First-principles data

r2SCAN molecular dynamics predicts that the recoil ejection of H from the surface of fully H-terminated Si(110) surface dosed with a further 1.6 H atoms per nm² (outermost H atom with 1 H-Si bond to the surface, 3.901 eV recoil along the outward surface normal, 1.25 nm² cell, 0 K, single trajectory) has a H rise (t = 2.07 fs) of 0.53 angstrom, a H rise (t = 4.69 fs) of 1.05 angstrom, a H rise (t = 8.47 fs) of 1.56 angstrom and a H rise (t = 13.69 fs) of 2.04 angstrom.